germanium carbide in P3m1, N dopant on a C site (NC) (site 4 of 5), 1 in 15 by LDA (remark: doubtful: it includes the strain energy of another functional's geometry) => ΔE_sub -0.13 eV
HfCuSn in P4/nmm, Ti dopant on a Hf site (TiHf), 1 in 8 by PET-OMat-S (machine-learned potential) => ΔE_sub 0.18 eV
WTiMo2S8 in P3m1, Nb dopant on a Mo site (NbMo) (site 1 of 2), 1 in 6 by rVV10 => ΔE_sub -0.60 eV
NiZnAs in F-43m, Mg substituting for Zn, 1 in 8 by r2SCAN+rVV10 => ΔE_sub -0.54 eV
molybdenum diphosphide in Cmc21, Br dopant on a P site (BrP) (4-fold site), 1 in 24 by PBEsol => ΔE_sub 2.29 eV
W5Al2C3 in R-3m, Mo dopant on a W site (MoW) (site 3 of 3), 1 in 20 by r2SCAN+rVV10 (remark: doubtful: the cells may differ in a second way, such as a distortion that only some of them made, so their differences needn't come from the stated change) => ΔE_sub -0.88 eV
Cd3ZnS2Te2 in Pm, P dopant on a S site (PS) (next to 4 Cd), 1 in 8 by HSE06 (remark: doubtful: it includes the strain energy of another functional's geometry) => ΔE_sub 2.45 eV
Fr2CuF6 in Fm-3m, Ag dopant on a Cu site (AgCu), 1 in 4 by r2SCAN+rVV10 (remark: doubtful: the cells may differ in a second way, such as a distortion that only some of them made, so their differences needn't come from the stated change) => ΔE_sub 1.43 eV
Ga5NPAs3 in Imm2, C dopant on a N site (CN), 1 in 5 by r2SCAN+D3(BJ) => ΔE_sub 2.05 eV
YPd6Sb in P4/mmm, In substituting for Sb, 1 in 4 by r²SCAN => ΔE_sub -0.81 eV
silver indium telluride in I-42d, Y dopant on an Ag site (YAg), 1 in 8 by PET-OMAD-S+D3(BJ) (machine-learned potential) => ΔE_sub -1.30 eV
SrO6Br2 in Cc, N dopant on an O site (NO) (site 6 of 6), 1 in 24 by PBEsol => ΔE_sub 4.54 eV